Calculations on P(OMe)3 adsorbed on α-cristobalite SiO2(101) with 4.9 single silanols per nm² (non-dissociative adsorption, θ = 0.61 nm⁻²) with r2SCAN+rVV10 yield a total Bader charge summed over the adsorbate atoms, net of nuclear charge of 0.05 e and an adsorption-induced vacuum level shift of -0.73 eV.

With r2SCAN+rVV10, we obtain for MoOCl4 adsorbed on bare Ir(111) (coverage 0.98 per nm², intact) (remark: partly dissociated, with a bond stretched by over 18%; at best metastable, as a reacted form is lower in r2SCAN+rVV10) a total Bader charge summed over the adsorbate atoms, net of nuclear charge of -0.67 e and a Δφ upon adsorption of 0.22 eV.